r2SCAN meta-GGA run on Os1 Ti2 [P-3m1] finished: formation enthalpy = -0.57 eV/atom
PBEsol0 run on ordered Na0.5Li0.5NbO2 [P-3m1], 1 + 1 superlattice finished: calculated bandgap energy = 3.02 eV
PET-MAD-S 1.6 (machine-learned potential) run on PdAu2Sn4 [R-3m] (remark: without LO-TO splitting) finished: ω_max(Γ) = 176 cm-1
MACE-MPA-0 (machine-learned potential) run on L12 CrPt3 finished: lowest zone-center optical phonon frequency (negative if imaginary) = 115.0 cm-1